DFT results

r2SCAN with semicore states predicts that an O atom (bonded to 2 In and 1 Zn at 1.93 to 2.10 Å) in amorphous In-Zn oxide (In:Zn = 5:1) (defect-free, quenched sample 6) (remark: such values missed their lab check; a learned potential made the glass) has a ¹⁷O NMR quadrupolar coupling parameter C_Q of 5.37 MHz. DFT (r2SCAN) gives an O atom (bonded to 1 In, 1 Ga and 1 Zn; to 2 In, 1 Ga and 1 Zn without the defect; 3.54 Å from the defect) at an O vacancy with one H 2.8 Å away (charge -1; as H on metal; the missing O was bonded to 3 In; the metals nearest to the vacant site are In at 1.9 Å, In at 2.0 Å, In at 2.5 Å, In at 3.1 Å and In at 3.2 Å) in amorphous In-Ga-Zn oxide (In:Ga:Zn = 4:2:3) (remark: such values missed their lab check; a learned potential made the glass; metals trap two of the electrons, and in HSE06 such forms are almost never as stable as charge +1) a ¹⁷O NMR quadrupolar coupling parameter C_Q of 2.93 MHz and an asymmetry ηQ of the quadrupole coupling tensor of 0.80. DFT (r2SCAN) gives an O atom (bonded to 4 In; 2.98 Å from the defect) at interstitial H (charge -1; as H on metal; nearest metals In at 1.9 Å, In at 2.0 Å, Zn at 2.9 Å, In at 3.1 Å and In at 3.1 Å) in amorphous ternary oxide containing indium and zinc in a mole ratio of 2 to 1 (remark: such values missed their lab check; a learned potential made the glass; usually not the lowest form at this charge; the sign means little, as η is near 1) a ¹⁷O NMR quadrupolar coupling parameter C_Q of 1.77 MHz and an asymmetry ηQ of the quadrupole coupling tensor of 0.94. LAK on r2SCAN geometries gives an O atom (bonded to 2 Ga and 1 Zn at 1.84 to 1.91 Å) in amorphous Ga-Zn oxide (Ga:Zn = 1:2) (defect-free, quenched sample 4) (remark: such values missed their lab check; a learned potential made the glass) a ¹⁷O NMR quadrupolar coupling parameter C_Q of 3.47 MHz.